First-principles data

## 2H-WSe<sub>2</sub>, strained +2.25% in shear between [1-100] and [11-20]
r2SCAN+D3(BJ) results
lowest ω<sub>opt</sub>(Γ) (< 0 if imaginary): 22.05 1/cm

## LuTi2InC [P4/mmm]
r2SCAN results
lowest ω<sub>opt</sub>(Γ) (< 0 if imaginary): 101.5 1/cm

## SrCaSb [I4/mmm], P = 2 GPa
r2SCAN results
lowest ω<sub>opt</sub>(Γ) (< 0 if imaginary): 68.23 1/cm

## ZrPt7 [Fm-3m]
MACE-MPA-0 (machine-learned potential) results
lowest ω<sub>opt</sub>(Γ) (< 0 if imaginary): 70.13 1/cm

## AgIn<sub>3</sub>P<sub>2</sub>Te<sub>2</sub> [P-4m2]
GAM results
lowest ω<sub>opt</sub>(Γ) (< 0 if imaginary): 28.77 1/cm

## Fr<sub>2</sub>Mn<sub>2</sub>BrCl<sub>5</sub> [Amm2], +2.4% uniaxial deformation along [100], cell otherwise fixed
HSE06 results
remark: not the ground state
lowest ω<sub>opt</sub>(Γ) (< 0 if imaginary): 13.93 1/cm

## La<sub>6</sub>LuScO<sub>2</sub> [Fm-3m], ε<sub>biax</sub> = -0.5% in the (001) plane
PBEsol results
lowest ω<sub>opt</sub>(Γ) (< 0 if imaginary): 48.04 1/cm

## AlIn<sub>3</sub>N<sub>4</sub> [P-43m]
r2SCAN results
lowest ω<sub>opt</sub>(Γ) (< 0 if imaginary): 123.3 1/cm

## NiSi<sub>2</sub> [Fm-3m]
HSE12+SOC results
lowest ω<sub>opt</sub>(Γ) (< 0 if imaginary): 319.8 1/cm

## Ag<sub>2</sub>Bi<sub>2</sub>SeTe<sub>3</sub> [C2/m]
r2SCAN results
lowest ω<sub>opt</sub>(Γ) (< 0 if imaginary): -28.47 1/cm

## CdAs<sub>2</sub>PbO<sub>6</sub> [R3], keeping the CdSb<sub>2</sub>PbO<sub>6</sub> lattice
r2SCAN results
lowest ω<sub>opt</sub>(Γ) (< 0 if imaginary): 56.87 1/cm
average electronic part of the relative permittivity: 4.451
n<sub>avg</sub> (long-wavelength limit, mean over directions): 2.110

## HfZn<sub>3</sub> [Pm-3m]
r2SCAN results
lowest ω<sub>opt</sub>(Γ) (< 0 if imaginary): 111.3 1/cm

## Sc<sub>2</sub>NiAl [P4/mmm]
PBEsol results
lowest ω<sub>opt</sub>(Γ) (< 0 if imaginary): 118.0 1/cm

## ZnY<sub>3</sub>N [Pmmm]
r2SCAN results
lowest ω<sub>opt</sub>(Γ) (< 0 if imaginary): 65.69 1/cm

## PbBrI [R-3m], ε<sub>biax</sub> = +2% in the (0001) plane
PET-OMAD-S+D3(BJ) (machine-learned potential) results
lowest ω<sub>opt</sub>(Γ) (< 0 if imaginary): 20.46 1/cm

## CsRbBr<sub>2</sub>F<sub>2</sub> [I4mm]
B3LYP+SOC results
lowest ω<sub>opt</sub>(Γ) (< 0 if imaginary): 40.06 1/cm

## K<sub>3</sub>AuI<sub>2</sub> [I4/mmm]
PBEsol results
lowest ω<sub>opt</sub>(Γ) (< 0 if imaginary): 19.31 1/cm
average electronic part of the relative permittivity: 3.263
n<sub>avg</sub> (long-wavelength limit, mean over directions): 1.806
birefringence (n<sub>e</sub> − n<sub>o</sub>): -0.009

## CaIrCuSi<sub>2</sub> [I-4m2]
PBEsol results
lowest ω<sub>opt</sub>(Γ) (< 0 if imaginary): 130.7 1/cm
basal-plane resistivity due to electron-phonon scattering at 300 K: 13.42 μΩ cm
e-ph resistivity at 300 K (I ∥ c): 16.27 μΩ cm
EPC constant λ: 0.309
electronic mean free path ℓ at 300 K: 9.399 nm

## Hg6SSe2Te3 [P3m1]
PBEsol results
remark: metallic, and in good metals electrons carry most of the heat; the lattice part leaves out scattering by electrons, so may be too high
lowest ω<sub>opt</sub>(Γ) (< 0 if imaginary): 13.93 1/cm
Tr(κ<sub>L</sub>)/3 at 300 K: 0.464 W/m·K
in-plane (⊥ c) lattice thermal conductivity at 300 K: 0.464 W/m·K
κ<sub>l</sub>,avg (300 K, no isotope scattering): 0.465 W/m·K

## SrPdIn [P-6m2]
PBEsol results
lowest ω<sub>opt</sub>(Γ) (< 0 if imaginary): 68.43 1/cm

## TiNb2Si2C5 [R3m]
r2SCAN results
lowest ω<sub>opt</sub>(Γ) (< 0 if imaginary): 67.88 1/cm

## graphite (C) [P6<sub>3</sub>/mmc], strained +2.4% in shear between [11-20] and [0001]
GFN1-xTB (tight binding) results
lowest ω<sub>opt</sub>(Γ) (< 0 if imaginary): 22.08 1/cm

## ZrTaW<sub>2</sub>Si<sub>2</sub> [Fmm2]
PBEsol results
lowest ω<sub>opt</sub>(Γ) (< 0 if imaginary): 93.90 1/cm
EPC constant λ: 0.720
electronic mean free path ℓ at 300 K: 2.636 nm

## 1T-NbSe2 [P-3m1]
r2SCAN+D3(BJ) results
lowest ω<sub>opt</sub>(Γ) (< 0 if imaginary): 153.5 1/cm

## In<sub>3</sub>Ga<sub>2</sub>P<sub>2</sub>Sb<sub>3</sub> [R3m], uniaxial [0001] strain of +1%
PBEsol results
lowest ω<sub>opt</sub>(Γ) (< 0 if imaginary): 26.97 1/cm

## YNi<sub>4</sub>Ge [Cmmm]
r2SCAN results
lowest ω<sub>opt</sub>(Γ) (< 0 if imaginary): 108.3 1/cm

## Ga<sub>6</sub>P<sub>2</sub>As<sub>3</sub>Sb [P-4m2], ε<sub>biax</sub> = +1% in the (001) plane
GFN1-xTB (tight binding) results
lowest ω<sub>opt</sub>(Γ) (< 0 if imaginary): 32.71 1/cm

## AuIrSe2 [R-3m]
LDA results
lowest ω<sub>opt</sub>(Γ) (< 0 if imaginary): 56.45 1/cm

## Sc3Pd2Ni [P4/mmm]
PBEsol results
lowest ω<sub>opt</sub>(Γ) (< 0 if imaginary): 78.61 1/cm

## Zn5S3Te2 [C2], -3% uniaxial strain along [010]
HSE06 results
lowest ω<sub>opt</sub>(Γ) (< 0 if imaginary): 75.03 1/cm

## Ag<sub>2</sub>Zn<sub>4</sub>AlSi [P-6m2]
PBEsol results
lowest ω<sub>opt</sub>(Γ) (< 0 if imaginary): -89.91 1/cm

## Ag<sub>2</sub>ZnSiO<sub>4</sub> [Pc], uniaxial [001] strain of -0.5%
r2SCAN results
lowest ω<sub>opt</sub>(Γ) (< 0 if imaginary): 39.44 1/cm